First-principles data

lanthanum yttrium boride La2YB6 [No. 166] by LDA (VWN) (remark: doubtful: it includes the strain energy of another functional's geometry) -> YB2–LaB2 mixing energy (P6/mmm endmembers as reference) 48.99 meV per atom